Calculated properties

We ran r²SCAN on SnPbSr2Li4 (Pmm2, No. 25) and found that its resistivity–mean free path product along the worst axis is 276 ×10⁻¹⁶ Ω m².
We ran r2SCAN+rVV10 on Bi2RuZr3Y3 (P-62m, No. 189) and found that its logarithmic volume derivative of the magnetic moment is 1.15 and its bulk modulus is 79.2 GPa.
When V3Ni2Ca3O12 (I-42d, No. 122) is calculated with HSE, the maximum magnitude of the atomic-sphere moment μ(Ni) is 1.70 Bohr magnetons and the maximum magnitude of the atomic-sphere moment μ(V) is 0.71 Bohr magnetons.
We ran r²SCAN on Au6Ba12N (R-3, No. 148) and found that its formation energy is -0.59 eV per atom.